When Pa2 S5 in C2/c is calculated with r²SCAN, the electron DOS mass mde is 8.9 m0, the effective density of states in the conduction band at 300 K is 6.7e+20 cm⁻³, the energy separation between the two lowest conduction bands is 0.00 eV, the hole effective mass is 0.36 m0, the hole DOS mass mdh is 0.40 m0 and the valence band effective density of states Nv at 300 K is 6.3e+18 cm⁻³.